Simulation summary

According to r²SCAN, In_Nb at the (112) CTB in columbium (Im-3m, #229) (with an in-plane translation away from the ideal structure) (remark: not checked against measurements; the reference site may not be converged) has a ΔE_seg (site adjacent to the fault plane, nearest position, negative = segregation favored) of -0.029 eV.